Q: What does r2SCAN molecular dynamics give for the recoil ejection of O from the surface of aluminum (110) (clean starting surface, added oxygen coverage 6.7 nm⁻²) (kick along the outward normal to the O atom, which has 2 O-Al bonds to the surface and is outermost, 0.90 nm² cell at 0 K, one trajectory after a recoil of 10.56 eV)?
A: The greatest force pulling the O back is 6.89 eV/Å, the rise of the O at the greatest force is 0.62 Å, the angle of its flight from the normal (as the O comes clear) is 10 degrees, the kinetic energy of its lateral motion (as the O comes clear) is 0.04 eV, the kinetic energy of the slab (as the O comes clear) is 0.59 eV and the largest displacement in the slab (as the O comes clear) is 0.45 Å.

Task: estimate the r2SCAN molecular dynamics result for the recoil ejection of O from the surface of bare bixbyite In2O3(111) (kick 25° from the outward normal at a random open azimuth to the O atom, which has 3 O-In bonds to the surface and is outermost, 1.78 nm² cell at 0 K, one trajectory after a recoil of 7.03 eV).
Answer: greatest force pulling the O back 4.33 eV/Å, rise of the O at the greatest force 0.96 Å, angle of its flight from the normal (as the O comes clear) 50 degrees, kinetic energy of its lateral motion (as the O comes clear) 0.49 eV, kinetic energy of the slab (as the O comes clear) 0.73 eV and largest displacement in the slab (as the O comes clear) 0.43 Å